First-principles data

1. rhombohedral At$_{2}$Pb in R$\bar{3}$m, #166, 2D form, 3 layers: DFT (PBEsol) ionization energy 5.70 eV
2. (10$\bar{1}$0) trigonal Be$_{3}$Cd$_{2}$Se$_{3}$Te$_{3}$Zn surface in P31m, #157, 18.3 Å film: hybrid DFT (HSE06) ionization energy 5.85 eV
3. Gd$_{2}$O$_{3}$, film, in (11$\bar{2}$0) orientation,, about 7 Å thick, with Sc for the outermost Gd: DFT (r2SCAN) ionization energy 5.22 eV
4. ordered PtS$_{0.75}$Se$_{1.25}$, 2D form: HSE12s (remark: doubtful) ionization energy 6.16 eV